Calculated properties

tetragonal SrLa2Se4 (No. 122) was studied in perturbation theory for the dielectric response (r²SCAN), where its optical dielectric constant entering the Fröhlich polaron model equals 7.43.

TiSnO4 (Cmmm) was studied in r2SCAN, where its optical dielectric constant entering the Fröhlich polaron model equals 5.24.